DFT results

According to GGA-PBEsol, orthorhombic Zr2MoWGe4Si4 [C222, No. 21] has a formation energy from the elements of -0.4 eV atom⁻¹.
At the HSE06+BSE level, orthorhombic Mg2Zn3O5 [Imm2, No. 44] shows a n at 589 nm including e–h interaction of 2.005.